Simulation summary

trigonal V2YbK2RbO8 (P-3m1)
functional: r²SCAN
energy above the convex hull: 0.0 meV per atom
energy of cohesion: 5.34 eV/atom
crystallographic density Dx: 4.11 g/cm3
formation energy E_f calculated with spin–orbit coupling (SOC): -2.740 eV/atom

hexagonal CsF5 (P63/mmc)
functional: r²SCAN
c-axis electron effective mass: 1.5 m_0

X1-thulium oxyorthosilicate
functional: r²SCAN
K0: 117 GPa

monoclinic YAtCl2 (C2/m)
functional: r2SCAN+rVV10
in-plane conduction-band effective mass: 0.92 m_0
m*_DOS (electrons): 1.0 m_0
effective DOS Nc (T = 300 K): 2.5e+19 per cm³
E_CB2 − E_CB1: 0.32 eV
mh*: 5.9 m_0
effective hole mass in the layer plane: 13 m_0

trigonal HfCdBr6 (P-31c)
functional: r2SCAN+rVV10
m*_DOS (electrons): 3.3 m_0
effective DOS Nc (T = 300 K): 1.5e+20 per cm³
E_CB2 − E_CB1: 0.00 eV
mh*: 3.4 m_0
density-of-states mass md* for holes: 11 m_0
effective DOS Nv (T = 300 K): 9.5e+20 per cm³

trigonal Au2Ag3Ca4 (P-3m1)
functional: r²SCAN
average volume of calcium atoms by Bader partitioning: 14.7 Å³
average volume of silver atoms by Bader partitioning: 28.7 Å³
average volume of gold atoms by Bader partitioning: 35.2 Å³

cubic TaFeRa2O6 (Fm-3m)
functional: r2SCAN+U
frequency of the uppermost Ta NQR line: 1.23 MHz
Vzz(O): 4.15 ×10²¹ V/m²
EFG asymmetry parameter η at the O site: 0.00
O NQCC (absolute value): 2.57 MHz
frequency of the uppermost O NQR line: 0.771 MHz

orthorhombic InAu4Ag (Cmmm)
functional: r²SCAN
maximum ρλ over the transport axes: 10.0 ×10⁻¹⁶ Ω m²

hexagonal Mo3RbS3 (P63/m)
functional: r²SCAN
average volume of rubidium atoms by Bader partitioning: 28.0 Å³
average volume of molybdenum atoms by Bader partitioning: 14.2 Å³
average volume of sulfur atoms by Bader partitioning: 29.4 Å³

ZrTiCS (P-3m1)
functional: r²SCAN
mean Bader effective charge QB of Zr: 1.81 e
mean Bader effective charge QB of Ti: 1.65 e
mean Bader effective charge QB of C: -2.11 e
mean Bader effective charge QB of S: -1.35 e

monoclinic Ra(OH)2·H2O (P21/m)
functional: r²SCAN
formation energy per atom: -1.58 eV/atom

monoclinic TiMnTlCl6 (Cc)
functional: r2SCAN+U+rVV10
formation energy per atom: -1.64 eV/atom